Simulation summary

a (0 1 0)-oriented monoclinic TaSiC2 surface [Cm] (4.9 Å thick film) was studied in DFT (PBEsol), where its work function equals 4.63 eV.